chalcopyrite MgGeP2(110) covered by tetragonal ZnSiAs2(110)
functional: r²SCAN+rVV10
work of separation W_sep: 1.91 J/m²
d_min across the interface: 2.24 Å
interface dipole energy: 0.30 eV

trigonal CdAs2O6(10-11) covered by CrB-type NiB(111)
functional: r²SCAN+rVV10
minimum atom–atom distance between film and substrate: 1.32 Å
interface dipole potential: -0.35 eV

largely disordered PtY/ZrO2 interface
functional: DFT (r2SCAN)
remark: a learned potential made the glass
vacuum work function of the separated metal slab: 2.987 eV
work of adhesion Wad for rigid separation: 3.907 J/m²

film of α-FeSi2 on Si(100), with interfacial Te
functional: r²SCAN with HSE06 band edges
remark: this method failed its lab check
Ec − EF at the interface: 0.64 eV
EF − Ev at the interface: 0.48 eV

film of tetragonal Zr3Si(100) on tetragonal BaSrTi2O6(110) [perovskite (100)]
functional: r²SCAN+rVV10 with HSE06 band edges
remark: this method failed a lab check: a barrier's change between two metals on one substrate
Ec − EF at the interface: 0.08 eV
EF − Ev at the interface: 3.22 eV

antifluorite Na2Te(110) covered by cubic SrZrO3(110)
functional: r²SCAN+rVV10
ideal work of separation: 0.89 J/m²
minimum atom–atom distance between film and substrate: 2.19 Å
interface dipole potential: 0.50 eV

P63/mmc Nb4AlC3(0001) on Cmcm BaZnOS(010)
functional: r²SCAN+rVV10
minimum atom–atom distance between film and substrate: 2.52 Å
interface dipole potential: 1.05 eV

Pm-3m TaIr3(100) on P213 FeSi(100)
functional: r²SCAN+rVV10
remark: this method failed a lab check: work of separation
ideal work of separation: 5.17 J/m²

cubic ScPdSb(110) covered by tetragonal MgF2(110)
functional: r²SCAN+rVV10
ideal work of separation: 1.25 J/m²
minimum atom–atom distance between film and substrate: 2.06 Å
interface dipole potential: 0.12 eV

Pbcm CaNb2O4(100) on F-43m GaAs(110)
functional: r²SCAN+rVV10 with HSE06 band edges
valence band lineup (CaNb2O4 measured from GaAs): 0.63 eV
conduction band lineup (CaNb2O4 measured from GaAs): 1.42 eV

film of VNi2 on ZnTe(001)
functional: DFT (r2SCAN)
interfacial energy: 1.33 J/m²

Ag(001)/ZrO2(101) (tetragonal zirconia structure) interface
functional: r²SCAN+rVV10 with HSE06 band edges
Ec − EF at the interface: 1.32 eV

rhombohedral ZnPtF6(01-12)/loellingite FeAs2(010) heterostructure
functional: r²SCAN+rVV10 with HSE06 band edges
valence band lineup (ZnPtF6 measured from FeAs2): -2.57 eV
conduction band lineup (ZnPtF6 measured from FeAs2): 0.37 eV

WTeS on HgI2
functional: r²SCAN+rVV10 with HSE06 band edges
remark: this method failed a lab check: barrier for holes
valence band lineup (HgI2 measured from WTeS): -0.392 eV

film of antifluorite Ir2P(100) on tetragonal BaSrTi2O6(110) [perovskite (100)]
functional: r²SCAN+rVV10 with HSE06 band edges
remark: this method failed a lab check: a barrier's change between two metals on one substrate
Ec − EF at the interface: 0.95 eV
EF − Ev at the interface: 2.35 eV

W on AlGaAs2(001)
functional: DFT (r2SCAN)
interfacial energy: 2.09 J/m²

film of CaSi on Si(110), with interfacial Se
functional: DFT (r2SCAN)
interfacial energy: 0.21 J/m²

Ni(111) on NiGe(210) (MnP structure)
functional: r²SCAN+rVV10
interlayer distance at the interface: 1.70 Å

SiC(110) (F-43m) covered by monoclinic Ga2Se3(010)
functional: r²SCAN+rVV10
ideal work of separation: 1.33 J/m²
minimum atom–atom distance between film and substrate: 1.98 Å
interface dipole potential: -0.84 eV

tetragonal LaOCl(001) covered by monoclinic TiO(20-1)
functional: r²SCAN+rVV10
minimum atom–atom distance between film and substrate: 2.71 Å
interface dipole potential: -0.07 eV

film of hexagonal WN(10-10) on cubic SrF2(111)
functional: r²SCAN+rVV10 with HSE06 band edges
remark: this method failed a lab check: a barrier's change between two metals on one substrate
Ec − EF at the interface: 3.41 eV
EF − Ev at the interface: 5.66 eV

P4/mmm MnPt(001) on P4/nmm LaCuOS(001)
functional: r²SCAN+rVV10
minimum atom–atom distance between film and substrate: 2.60 Å
interface dipole potential: 0.84 eV

bcc W(110) covered by monoclinic TaAs2(20-1)
functional: r²SCAN+rVV10
ideal work of separation: 3.62 J/m²
minimum atom–atom distance between film and substrate: 2.45 Å
contact potential difference (CPD): 0.20 eV

film of LaPO4 on Ge
functional: dielectric-dependent PBE0
remark: a learned potential made the glass; this method failed its lab check
calculated insulator band gap: 7.496 eV